{"compound": "monoclinic HfO2(-111) hydroxylated to 2.3 bridged and 2.3 terminal OH groups/nm²", "system": "surface Hf atom (bonded to 6 O, and to Se of the adsorbate; 1.7 Å below the adsorbate-free surface's top heavy atom) beside reacted H2Se (split into HSe (on Hf) and H (on O)), coverage 0.76 per nm²", "method": "PBEsol ΔSCF on r²SCAN+rVV10 geometries", "remark": "its lab check passed, but had no case like this; other products may be lower; less sure for a transition metal in a compound", "ΔBE(Hf 4f7/2) vs. the substrate peak [eV]": -0.03}
{"compound": "α-cristobalite SiO2(101) surface with 4.9 single silanol groups per nm²", "system": "Hf atom (in C7H12HfNO; bonded to O, N and 5 C, and to O of the surface) of the adsorbed product of the step O-Hf(C5H5)(NMe2)2* + H2O → O-Hf(C5H5)(NMe2)(OH)* + HNMe2 (earlier: HfCp(NMe2)3 binds at O-H and loses NMe2 as HNMe2), coverage 0.61 per nm²", "method": "PBEsol ΔSCF on r²SCAN+rVV10 geometries", "remark": "not checked against measurements; the product may have lower forms; less sure for a transition metal in a compound", "Hf 4f7/2 CLS (reference: Hf coordinated to 3 N and 5 C in a free CpHf(NMe2)3 molecule) [eV]": 1.29}
{"compound": "bare InP(110) surface", "system": "Hf atom (in C6H18HfN3; bonded to 3 N, and to P of the surface) of the adsorbed product of the step Hf(NMe2)4 → Hf(NMe2)3* + NMe2*, coverage 0.68 per nm²", "method": "r²SCAN ΔSCF on r²SCAN+rVV10 geometries", "remark": "not checked against measurements; the product may have lower forms; less sure for a transition metal in a compound", "Hf 4f7/2 CLS (reference: Hf bonded to 4 N in gas-phase TDMAHf) [eV]": 0.70, "initial-state part of the Hf 4f7/2 shift (relative to Hf bonded to 4 N in gaseous Hf(NMe2)4) [eV]": 2.24, "final-state (screening) part of the Hf 4f7/2 shift (relative to Hf bonded to 4 N in gaseous Hf(NMe2)4) [eV]": -1.54}
{"compound": "clean Ru(0001) surface", "system": "Hf atom (bonded to 3 N and 5 C) of intact adsorbed HfCp(NMe2)3, coverage 0.99 per nm²", "method": "RPBE ΔSCF on r²SCAN+rVV10 geometries", "remark": "not checked against measurements; less sure for a transition metal in a compound", "core-level Hf 4f7/2 binding-energy shift (relative to Hf bonded to 3 N and 5 C in gaseous HfCp(NMe2)3, after adding the adsorbate-free surface's work function) [eV]": 0.34}